Simulation summary

At the SCAN+rVV10 level, neutral antisite In on the Rh sublattice (In(Rh)) in Y₃Rh₂AuIn₃ (space group P31m, No. 157) (27-site supercell) shows a density of states within about 0.4 eV of the Fermi level of 0.555 states/eV per atom.
According to HSE, Mo replacing Bi (Mo(Bi)) in anti-ThCr2Si2-type La₂BiO₂ (site fraction 1/5) has a density of states within about 0.4 eV of the Fermi level of 0.039 states/eV per atom, a spin polarisation near the Fermi level of 45.06 %, a net spin moment of the cell of 4 μB and a largest spin moment on one atom of 3.799 μB.
According to vdW-DF3-opt2, a (1 1 0)-oriented surface of V₅CoPt₄ (space group P4/mmm, No. 123) (7.5 Å thin film) (remark: doubtful: it includes the strain energy of another functional's geometry) has a surface energy of 2.95 J/m².
According to GGA-PBEsol, Ba₂CdP₂ (space group Cmc2₁, No. 36) has a transverse speed of sound in a polycrystal of 2.237 km/s and an elastic Debye temperature of 239.3 K.
According to r²SCAN, Pt replacing Co (Pt(Co)) (site 4 of 4) in TiTaNb₂Co₈ (space group P3m1, No. 156) (site fraction 1/24) (remark: doubtful) has a lattice constant a of 4.796 Å, a lattice constant c of 7.790 Å, a mean distance from the doped site to its 6 nearest neighbours of 2.503 Å and a change in volume per atom of 1.352 %.
According to HSE, a (0 1 0)-oriented surface of Ti₂GaGe₃ (space group Amm2, No. 38) (10.9 Å thin film) (remark: doubtful: it includes the strain energy of another functional's geometry) has a surface energy of 1.89 J/m².
At the GGA-PBEsol level, In3AlP2Sb2 (space group Cmm2) shows a transverse speed of sound in a polycrystal of 2.306 km/s and an elastic Debye temperature of 251.4 K.
According to mBEEF, Pd₅SnAs₂ (space group Immm, No. 71) has a density of states within about 0.4 eV of the Fermi level of 0.477 states/eV per atom.
At the r2SCAN+D3(BJ) level, neutral antisite Te on the Se sublattice (Te(Se)) (site 4 of 6) in Hf₄SSe₆Te (space group Cm, No. 8) (36-atom host supercell, chemical potentials taken from the elemental phases) shows a formation energy of 0.91 eV.
At the AM05 level, Mn₃VCr₃Ru (space group Pmmm, No. 47) (remark: doubtful) shows a net magnetic moment of 0.45 μB per atom.
At the HSE level, Pb substituting for In in InSbF6 (space group C2/m) (1 in 4) (remark: doubtful: it includes the strain energy of another functional's geometry) shows a substitution energy of 2.45 eV.
At the DFT-LDA level, Fe4Se3S3 (space group R32) (remark: doubtful: it includes the strain energy of another functional's geometry) shows a formation energy of -0.54 eV per atom.
According to HSE, a (112̄0)-oriented surface of AuCu₂InSn₄ (space group P3̄m1, No. 164) (10.8 Å thin film) has a work function of 4.34 eV.
According to RS-DDH, Ru replacing Al (Ru(Al)) (site 1 of 4) in kyanite (Al₂SiO₅) (site fraction 1/8) has a calculated widest gap near the Fermi level of 4.349 eV, a calculated gap between filled and empty levels of 4.349 eV, a net spin moment of the cell of 1 μB and a largest spin moment on one atom of 0.722 μB. As measured, undoped Al2SiO5 (kyanite, P-1) has a band gap of 9.4 eV (300 K, normal-incidence specular reflectance).
At the HSE level, a sheet of In2SeS shows a calculated widest gap near the Fermi level of 2.448 eV and a calculated gap between filled and empty levels of 2.448 eV.
At the r2SCAN+rVV10 level, Al replacing In (Al(In)) (11-fold site) in ScAuIn₅ (space group P4/mmm, No. 123) (site fraction 1/20) shows a density of states within about 0.4 eV of the Fermi level of 0.409 states/eV per atom.
According to HSE, In4GaAlN6 (space group P3) has a calculated widest gap near the Fermi level of 1.501 eV and a calculated gap between filled and empty levels of 1.501 eV.
According to GGA-PBEsol, neutral antisite Hf on the vanadium sublattice (Hf(V)) in Hf₅VC₂N₄ (space group P3m1, No. 156) (48-site supercell) (remark: doubtful: the cells may differ in a second way, such as a distortion that only some of them made, so their differences needn't come from the stated change) has a density of states within about 0.4 eV of the Fermi level of 0.292 states/eV per atom.
According to GGA-PBEsol, Fe2Pt2Ni3 (space group I4/mmm) has an elastic constant C13 of 193.4 GPa, an elastic constant C33 of 274.1 GPa, an elastic constant C44 of 90.11 GPa, a largest spin moment on one atom of 2.747 μB, a Poisson's ratio (Hill average) of 0.343 and a longitudinal speed of sound in a polycrystal of 5.047 km/s.
According to DFT-LDA, Ca2MgAg4Al3 (space group P-4m2) (remark: doubtful: it includes the strain energy of another functional's geometry) has a formation energy of -0.29 eV per atom.
At the r²SCAN level, In6TeSe3S4 (space group P1) shows a formation energy of -0.63 eV per atom.
At the r2SCAN+SOC level, Al replacing Pt (Al(Pt)) in PtSi₂ (space group Fm3̄m, No. 225) (site fraction 1/16) shows a density of states within about 0.4 eV of the Fermi level of 0.261 states/eV per atom.
According to DFT-LDA, a nanosheet of In₂S₂Se (space group R3̄m, No. 166) (1L) has a calculated smallest direct gap of 0.822 eV.
At the HSE level, a (1 0 0)-oriented surface of Sc₅AsTe₅ (space group C2/m, No. 12) (12.0 Å thin film) (remark: doubtful: it includes the strain energy of another functional's geometry) shows a surface energy of 0.98 J/m².